GaN, boron substitutional on gallium next to a zinc substitutional on gallium (B_Ga–Zn_Ga), most favourable atomic arrangement for each defect charge
functional: HSE06
remark: not checked against measurements
ΔE^f (q = 0, hydrostatic, ΔV/V0 = -1.5%): -95 meV
ΔE^f (q = 0, hydrostatic, ΔV/V0 = +1.5%): 83 meV
formation energy at -2% (001) biaxial strain relative to the unstrained crystal, q = 0: -139 meV
formation energy at +2% (001) biaxial strain relative to the unstrained crystal, q = 0: 23 meV
strain-induced shift in formation energy for the lowest-energy defect orientation, uniaxial stress along [100], -1% strain, q = 0: -55 meV
strain-induced shift in formation energy for the lowest-energy defect orientation, uniaxial stress along [100], +1% strain, q = 0: -16 meV